First-principles data

[LDA] SiGe5N8 (space group Pm), under biaxial strain of +1.5% in the (001) plane, other dimensions fixed: mh* (harmonic average over directions) = 1.260 m₀
[PBEsol] InYN2 (space group P-3m1), at p = 8 GPa: mh* (harmonic average over directions) = 0.418 m₀
[PBEsol] ZrGeSi2O8 (space group Pm): mh* (harmonic average over directions) = 1.665 m₀
[LDA+U] Zr3Sr2BaO9 (space group P-3m1) (remark: doubtful): mh* (harmonic average over directions) = 1.206 m₀
[LDA] alpha-cristobalite SiO2, [110]–[001] shear strain: +3.38%: mh* (harmonic average over directions) = 1.728 m₀
[revTPSS] 15R-SiC, -1.2% equibiaxial strain in (0001): mh* (harmonic average over directions) = 0.718 m₀, energy relative to the unstrained structure = 5.942 meV atom⁻¹, mean biaxial stress (tension positive) = -7.579 GPa [lab value: unstrained SiC (4H, P63mc): hole mass = 1 m_e (density-of-states)]
[r²SCAN] SnTiCaSrO6 (space group Pmmm), at p = 2.5 GPa (remark: doubtful): mh* (harmonic average over directions) = 1.131 m₀
[rVV10] Mo3WTe8 (space group Imm2), -0.75% uniaxial deformation along [001] (remark: doubtful): mh* (harmonic average over directions) = 1.473 m₀
[PBEsol] W3MoSe4Te4 (space group Pmm2), -1% uniaxial strain along [001] (remark: doubtful): mh* (harmonic average over directions) = 0.553 m₀
[PBE] AlGaP2 (space group P3m1), -1.2% equibiaxial strain in (11-20): mh* (harmonic average over directions) = 0.328 m₀, energy relative to the unstrained structure = 3.361 meV atom⁻¹, mean biaxial stress (tension positive) = -2.087 GPa
[rev-vdW-DF2] h-BN (space group P63/mmc), [0001] axis strained by +3%, remaining dimensions unchanged (remark: doubtful): mh* (harmonic average over directions) = 1.035 m₀
[LDA] GaInSc2S6 (space group Cm), +1% equibiaxial strain in (001): mh* (harmonic average over directions) = 0.684 m₀
[r²SCAN] HgCdMgSe3 (space group P3m1), +1.6% equibiaxial strain in (11-20): mh* (harmonic average over directions) = 0.192 m₀, energy relative to the unstrained structure = 3.321 meV atom⁻¹, mean biaxial stress (tension positive) = 1.232 GPa
[PBE+D3(BJ)] BiSbI6 (space group R3) (remark: doubtful): mh* (harmonic average over directions) = 1.598 m₀
[r²SCAN] Ga5InTe6, two-dimensional crystal, +1.2% equibiaxial in-plane strain: mh* (harmonic average over directions) = 0.392 m₀, energy relative to the unstrained structure = 1.854 meV atom⁻¹, avg. in-plane σ2D (tension > 0) = 0.661 N/m
[r²SCAN] SnPbHf2O6 (space group Amm2), +2% biaxial strain in the (010) plane: mh* (harmonic average over directions) = 0.663 m₀, mean biaxial stress (tension positive) = 4.684 GPa
[PBEsol] CsTlSnF6 (space group P3m1) (remark: doubtful): mh* (harmonic average over directions) = 2.976 m₀
[r²SCAN] V2SSe3, two-dimensional crystal (remark: doubtful): mh* (harmonic average over directions) = 0.820 m₀
[r²SCAN] AuCs (space group Pm-3m), -0.75% uniaxial deformation along [111]: mh* (harmonic average over directions) = 0.138 m₀
[PBE] InAl2P3 (space group Cm): mh* (harmonic average over directions) = 0.374 m₀
[PBEsol] AgAsF4 (space group Cmmm) (remark: doubtful): mh* (harmonic average over directions) = 0.991 m₀
[PBE+U+D3(BJ)-ATM] Sn3ZnO4 (space group I4mm), -2% uniaxial deformation along [001]: mh* (harmonic average over directions) = 1.227 m₀, energy relative to the unstrained structure = 0.712 meV atom⁻¹, longitudinal stress in uniaxial tension (+) or compression (−) = -0.694 GPa
[PBEsol] SnGeSi2O8 (space group Imm2), +1.5% uniaxial strain along [010], other dimensions held: mh* (harmonic average over directions) = 1.370 m₀, energy relative to the unstrained structure = 2.700 meV atom⁻¹, longitudinal stress in uniaxial tension (+) or compression (−) = 6.429 GPa
[PBE] InGaAlAs3 (space group Cm): mh* (harmonic average over directions) = 0.108 m₀